compound, case, method, remark, result
bare Mo(110) substrate, "ordered monolayer of the alcohol C18H38O (R-OH → RO* + ½ H2, R = octadecyl), 4.77 × 10¹⁴ molecules/cm², 1 per cell", r2SCAN+rVV10 on rev-vdW-DF2 geometries, not checked against measurements, "reaction energy per molecule (from the uncoated surface and the gas, negative if favourable) -3.23 eV; work function of the uncoated surface 4.76 eV"
gaseous ZnHBr, name: bromohydridozinc, binary-encounter-Bethe (BEB) theory on Hartree-Fock orbitals with an ωB97M-V threshold, not checked against measurements, "electron-impact ionization rate coefficient (Maxwellian electrons, kT = 2 eV) 2.5e-16 m³/s; electron-impact ionization rate coefficient (Maxwellian electrons, kT = 3 eV) 2.1e-15 m³/s; electron-impact ionization rate coefficient (Maxwellian electrons, kT = 5 eV) 1.3e-14 m³/s; electron-impact ionization rate coefficient (Maxwellian electrons, kT = 10 eV) 6e-14 m³/s"